According to r²SCAN, Fe migration by the interstitial mechanism in MoN in Pnma (axes b < c < a) (remark: not checked against measurements; the perfect host can distort, which makes this less sure) has a migration barrier E_m (∥ [010]) of 3.59 eV, an upper bound on the 3D migration barrier of 3.61 eV and a solution energy at the highest saddle point, relative to bulk Fe of 7.95 eV. At the RPBE level, a vacant Mo site on the Mo–Si-terminated (110) surface of the C11b phase of MoSi₂ (ideal cut) (remark: the same calculation in r2SCAN missed its lab check on pure metals' adatoms; a lower path may exist; uses lower magnetic states in which it wasn't relaxed; this ideal face wouldn't be stable in equilibrium) shows a migration energy E_m for motion along [-110] of 2.00 eV and a migration barrier perpendicular to [-110] of 2.21 eV. According to optB86b-vdW on r²SCAN geometries, vacancy-mediated Ag diffusion in MoC in P-6m2, No. 187 (on C's site, paired with a vacancy of C) (remark: not checked against measurements; an upper bound; activation energies built on it missed their lab check) has a migration energy in the (001) plane of 2.77 eV, an upper bound on the 3D migration barrier of 4.42 eV and a highest saddle-point energy for solute jumps, relative to the most stable solute–vacancy pair of 1.58 eV. At the r²SCAN level, vacancy-mediated Mo diffusion in OsAl in Pm-3m, No. 221 (on Al's site, paired with a vacancy of Al) (remark: not checked against measurements; activation energies built on it missed their lab check) shows a 3D migration barrier of 5.22 eV and a highest saddle-point energy for solute jumps, relative to the most stable solute–vacancy pair of 5.22 eV.